Computed values

Br5IrS (Cc, No. 9)
functional: r2SCAN+rVV10
net spin moment: 0.00 Bohr magnetons per atom

Ga12PdU4 (Im-3m, No. 229)
functional: r2SCAN
largest local moment: 2.32 μB
saturation magnetic polarisation Js: 0.00 T
absolute spin polarisation at the Fermi level: 0.0 %
energetic preference for ferromagnetism over the lowest-lying alternative ordering: -58 meV per magnetic atom

InIr2Y2 (Cmmm, No. 65)
functional: r2SCAN
enthalpy of formation: -0.78 eV/atom

Rb3CrMn2P3 (Cmme)
functional: r2SCAN
atomic volume: 24.8 Å³ per atom